formula  symmetry  method  result
YSc2Cu2  P4/mbm  DFT-r2SCAN  formation energy -0.12 eV per atom
Na3Cd2UO6  C2/m  r2SCAN+U  nearest neighbours (U–O) 2.17 Å; nearest neighbours (Cd–O) 2.34 Å; nearest neighbours (Na–O) 2.40 Å